First-principles data

## Ba2La2O5 (P21/c), +0.75% biaxial strain in the (001) plane
GGA-PBEsol results
E_strain: 0.702 meV per atom
average in-plane normal stress (+ tensile, − compressive): 0.975 GPa

## Mn2Co3Al (Cmmm), +1% [001] uniaxial strain, lateral dimensions fixed
PET-OMat-S (machine-learned potential) results
E_strain: 0.986 meV per atom
uniaxial stress (+ tensile, − compressive): 2.730 GPa

## LuVNO (P4/mmm), +1.5% biaxial strain in the (001) plane
PET-OMat-S (machine-learned potential) results
E_strain: 6.568 meV per atom
average in-plane normal stress (+ tensile, − compressive): 5.607 GPa

## NpNi2 (R-3m), +1.5% strain applied along the [0001] axis
PET-OMat-S (machine-learned potential) results
E_strain: 4.531 meV per atom
uniaxial stress (+ tensile, − compressive): 0.858 GPa

## Pt2SnGeSe2 (P21), ε_biax = -3% in the (001) plane
GGA-PBEsol results
E_strain: 31.73 meV per atom
average in-plane normal stress (+ tensile, − compressive): -8.973 GPa

## high tridymite (SiO2), applied [1-100]–[0001] shear of +3.6%
r²SCAN results
E_strain: 3.361 meV per atom
shear stress component: 1.773 GPa

## YSc2Pd3 (P4/mmm), +0.8% biaxial strain in the (001) plane
GGA-PBEsol results
remark: doubtful
E_strain: 1.365 meV per atom

## In3GaAs2Sb2 (Amm2), ε_biax = -2% in the (010) plane
GGA-PBEsol results
E_strain: 7.463 meV per atom
average in-plane normal stress (+ tensile, − compressive): -1.992 GPa

## PuB2C (R-3m), +4.5% biaxial strain in (10-10), no Poisson relaxation
PET-OMat-S (machine-learned potential) results
E_strain: 45.74 meV per atom
average in-plane normal stress (+ tensile, − compressive): 13.20 GPa

## In7Te (Fm-3m), +1.6% uniaxial strain along [111]
PET-OMat-S (machine-learned potential) results
E_strain: 0.674 meV per atom
uniaxial stress (+ tensile, − compressive): 0.476 GPa

## Ni4Cu5Sn3 (P3m1), +1% biaxial strain in (11-20), no Poisson relaxation
PET-OMat-S (machine-learned potential) results
E_strain: 2.482 meV per atom
average in-plane normal stress (+ tensile, − compressive): 2.840 GPa

## PdCu2Al3 (P4/mmm), -1.6% biaxial strain in the (001) plane
r²SCAN results
remark: doubtful
E_strain: 0.718 meV per atom